First-principles data

rev-vdW-DF2 gives the reaction Rh(Me-amd)(CO)2* → Rh(CO)2* + Me-amd* on Rh(111) precovered with 10.2 H per nm² (1.57 nm² cell, Me-amd: N,N'-dimethylacetamidinate) (remark: this method missed its lab check on clean surfaces' barriers; the barrier may be far too high, as the path may not begin at the reactant's lowest pose; DFT didn't follow the whole path) an energy of the transition state relative to the gas-phase reactant of -2.93 eV and an energy of the transition state less that on the clean surface, both relative to the gas of 0.36 eV.